Simulation summary

We ran DFT-PBE on a Si-for-Bi substitution (SiBi) in a sheet of BiSbTe3 (dopant: Si, 12.5%) and found that its work function is 4.9 eV.
We ran DFT-PBEsol on the (1 0 0) surface plane of Ni2GeSi (Pmn21) (10.1 Å slab) and found that its work function is 4.8 eV.
When the (110) surface of ZrTi2N2O (I4mm) (6.6 Å film) is calculated with DFT-r2SCAN, the work function is 2.2 eV.
We ran PBE+rVV10L on the (11-20) surface of Ni2AsBi (P-6m2) (7.6 Å film) and found that its work function is 4.6 eV.
We ran DFT-PBE on the (001) surface of PdSi (P4/nmm) (15.1 Å film) and found that its work function is 4.2 eV.
When a vanadium-for-Ta substitution in a sheet of WTaS4 (1 of 6 replaced) is calculated with DFT-r2SCAN, the work function is 6.0 eV.
When the (11-20) surface plane of Ge2SiC (R3m) (7.1 Å slab) is calculated with rSCAN, the work function is 4.7 eV.
When a film, in (110) orientation, of Ra (t ≈ 11 Å, outermost Ra atoms replaced with Hf) is calculated with rev-vdW-DF2, the work function is 3.7 eV.
We ran DFT (LDA) on the (1 1 1) surface plane of ZnAu3 (Pm-3m) (7.0 Å slab) and found that its work function is 5.3 eV.
We ran RPBE on the (1 1 0) surface plane of TiZrSi4 (F222) (8.6 Å slab) and found that its work function is 3.8 eV.
We ran PBEsol+SOC on a film, in (001) orientation, of RhGe (t ≈ 10 Å, outermost Ge atoms replaced with Sb) and found that its work function is 4.7 eV.
When a sheet of MnPTe3 is calculated with DFT-r2SCAN, the work function is 4.7 eV.